First-principles data

compound	symmetry	method	formation energy [eV atom⁻¹]	lab value
MgTcO3	R-3	r2SCAN meta-GGA	-2.18	-
BaBeO2	Cmce	r2SCAN meta-GGA	-2.92	-
BaIn2Pb2Sb2	R-3m	r2SCAN meta-GGA	-0.41	-
Ir2WTe6	P-1	r²SCAN+rVV10	-0.23	-
YSnVS5	C2/m	r²SCAN+rVV10	-1.26	-
MnFeF5	Cmcm	r²SCAN+U	-2.75	-
ScBe4C2N	R3m	r2SCAN meta-GGA	-0.72	-
Ta3N2	P6_3/mcm	r2SCAN meta-GGA	-1.06	-
PtGa2SiS6	P-1	r²SCAN+rVV10	-0.70	-
ZrS2	Fd-3m	r²SCAN+rVV10	-1.79	ZrS2 (P-3m1): formation enthalpy = -135.3 kcal/mol (298 K)
Sc2Zr	P63/mmc	r2SCAN meta-GGA	0.01	-
Bi2Co2O5	I4/mmm	r²SCAN+U+rVV10	-1.08	-
LiGaAl2As2Se2	Pmc2_1	r2SCAN meta-GGA	-0.89	-
Ta2Ni8Cu2Zn5Al3	P4mm	r2SCAN meta-GGA	-0.34	-
BaNi3Se4	P2_1/m	r2SCAN meta-GGA	-0.78	-
SnMo2O7	P2_1/c	r²SCAN+rVV10	-2.05	-